* intermetallic CaPd₄Cu₂ (I4/mmm): DFT-r2SCAN (ρλ)_max (worst transport axis) 21.8 ×10⁻¹⁶ Ω m²
* intermetallic Sc₂HfAl₃ (Imma): DFT-r2SCAN (ρλ)_max (worst transport axis) 19.9 ×10⁻¹⁶ Ω m², charge-current spin polarization Pj 6 %
* intermetallic AcRh₂Sn (R-3m): DFT-r2SCAN (ρλ)_max (worst transport axis) 29.9 ×10⁻¹⁶ Ω m²
* Sc4HfN5 (Immm): DFT-r2SCAN (ρλ)_max (worst transport axis) 25.9 ×10⁻¹⁶ Ω m²